PBE predicts that hexagonal InGaO3 (P63/mmc) (remark: doubtful: it includes the strain energy of another functional's geometry) has an E_f of -1.64 eV per atom.
PBE gives TlCsBr2 (P-3m1) an E_f of -1.38 eV per atom.
TPSS gives perovskite GaYO3 (Pnma) (remark: doubtful: it includes the strain energy of another functional's geometry) an E_f of -2.82 eV per atom.
PBEsol gives AlYO3 (R-3c) (R3c starting geometry) an E_f of -3.39 eV per atom. When AlYO3 (perovskite, Pnma) is measured, the formation enthalpy is -1813.4 kJ/mol (298 K).
r2SCAN gives B20 MnSi (remark: doubtful: it includes the strain energy of another functional's geometry) an E_f of -0.32 eV per atom. In the lab, it shows a formation enthalpy of -60.7 kJ/mol, or -0.315 eV/atom (298 K).
PET-OMat-S (machine-learned potential) predicts that Mo2WN3 (P63/mmc) has an E_f of -0.42 eV per atom.
vdW-DF-cx gives Zr3CN2 (C2/m) (C2/m configuration, 44% heteroatomic pairs) an E_f of -1.87 eV per atom.
PBE gives ZrN (P63/mmc) an E_f of -1.79 eV per atom. When ZrN (Fm-3m) is measured, the formation enthalpy is -87 kcal/mol, or -1.89 eV/atom (298 K).
r²SCAN+rVV10 gives antiperovskite ZnCNi3 (remark: doubtful: it includes the strain energy of another functional's geometry) an E_f of -0.06 eV per atom.
PET-OMAD-S (machine-learned potential) gives Nb2ZrCN2 (P3m1) an E_f of -1.21 eV per atom.
PW91 gives ZrSi5C2Ge4 (Pm) (remark: doubtful: it includes the strain energy of another functional's geometry) an E_f of 0.12 eV per atom.
rSCAN predicts that WHfN2 (Ama2) (remark: doubtful: it includes the strain energy of another functional's geometry) has an E_f of -1.19 eV per atom.
PET-OMAD-S+D3(BJ) (machine-learned potential) gives Mg2SSe (Ima2) an E_f of -1.33 eV per atom.
PBE gives LiAgBrI (R3m) an E_f of -0.88 eV per atom.
LDA gives KCsNO8Br (I-4m2) an E_f of -0.49 eV per atom.
PBEsol gives Sc3NTe3 (P-62m) an E_f of -1.23 eV per atom.
SevenNet-0 (machine-learned potential) gives Nb2TaK3O9 (Cm) an E_f of -2.55 eV per atom.
PBEsol gives Ga5CdLi6 (P3m1) an E_f of -0.33 eV per atom.
MS2 predicts that Pt9Fe2Mn (P4/mmm) (remark: doubtful: it includes the strain energy of another functional's geometry) has an E_f of -0.29 eV per atom.
PBEsol gives VFeO4 (Cmmm) an E_f of -1.92 eV per atom. As measured, VFeO4 (P-1) has a formation enthalpy of -277.72 kcal/mol (298 K).
PBE+D3(BJ) predicts that W4S5Se3 (Cm) has an E_f of -0.80 eV per atom.
RPBE gives Ti6GaAs (P-6m2) (remark: doubtful: it includes the strain energy of another functional's geometry) an E_f of -0.34 eV per atom.
MACE-MPA-0 (machine-learned potential) gives NaLaTi2O6 (P4/mmm) an E_f of -3.19 eV per atom.
LDA gives SnGe3Se4 (Pm) (remark: doubtful: it includes the strain energy of another functional's geometry) an E_f of -0.25 eV per atom.
PBE gives NbTiO4 (Cmmm) an E_f of -2.77 eV per atom.
PBE predicts that BiIrS (Pmn21) (remark: doubtful: it includes the strain energy of another functional's geometry) has an E_f of -0.17 eV per atom.
MACE-MPA-0 (machine-learned potential) predicts that WTa2C3 (I4/mmm) has an E_f of -0.38 eV per atom.
PBE+D3(BJ) gives MoWSe3S (P3m1) an E_f of -0.70 eV per atom.
PBEsol gives TaSbO5 (Pmmm) an E_f of -2.08 eV per atom.
PBEsol gives inverse spinel Ga2MgO4 (Imma) an E_f of -2.22 eV per atom.
PBEsol predicts that NaCdP (P63mc) has an E_f of -0.24 eV per atom.
PET-OMat-S (machine-learned potential) gives CsRbTl2Cl6 (F-43m) an E_f of -1.47 eV per atom.